Calculated properties

## LuHf2Ta4N8 (space group Cmcm, orthorhombic)
DFT (r2SCAN) results
density: 13.11 g/cm³
energy above competing phases: 21 meV/atom
cohesive energy: 7.42 eV/atom
states at Fermi level: 0.19 per eV per atom

## GdCu3Al4O12 (space group Im-3)
r2SCAN+U results
density: 5.94 g/cm³
energy above competing phases: 14 meV/atom

## SiAs4Te7 (space group P-3m1, trigonal)
r2SCAN+D4 results
density: 6.14 g/cm³
energy above competing phases: 80 meV/atom

## CrTa16Mo7O48 (space group P1, triclinic)
r2SCAN+U results
density: 8.49 g/cm³